Calculated properties

| compound | symmetry | theory | result |
|---|---|---|---|
| rhombohedral La<sub>2</sub>(C<sub>3</sub>H<sub>2</sub>O<sub>6</sub>)<sub>3</sub>·6H<sub>2</sub>O | R32, no. 155 | r2SCAN+rVV10 | nearest neighbours (H–O) 0.97 Å; nearest neighbours (C–O) 1.25 Å; nearest neighbours (La–O) 2.48 Å |
| orthorhombic Os<sub>4</sub>Y<sub>3</sub>Si<sub>12</sub> | Cmce, no. 64 | r2SCAN | nearest neighbours (Os–Si) 2.33 Å; nearest neighbours (Y–Si) 2.98 Å |